DFT results

[mBJ] As2In3P in I-4m2: directionally averaged hole effective mass (harmonic mean) = 0.136 mₑ
[RPBE] lithium metaarsenate in R-3c, +1.5% (0001) biaxial strain, out-of-plane dimension fixed (remark: doubtful): directionally averaged hole effective mass (harmonic mean) = 1.647 mₑ